r²SCAN predicts that Sc₂Nb₃Si₃ (231) (Amm2) has a surface formation energy of 2.04 J m-2.
r²SCAN gives Sm₂Ir₂Ga (103) (Immm) a surface formation energy of 1.34 J m-2.
r2SCAN+rVV10 gives AuCd₃ (101̄0) (P6₃cm) a surface formation energy of 0.96 J m-2.
r²SCAN gives Mn₃Fe₁₃ (120) (Amm2) a surface formation energy of 2.23 J m-2.
r²SCAN predicts that LiTi₂Ir₃ (202̄1) (P3̄m1) has a surface formation energy of 2.80 J m-2.
r²SCAN gives Tb₃GaS₂ (103) (Immm) a surface formation energy of 0.86 J m-2.
r²SCAN gives GdNiGa₂ (100) (Cmmm) a surface formation energy of 1.50 J m-2.
PBEsol gives CeMgSn (001) (Pnma) a surface formation energy of 1.03 J m-2.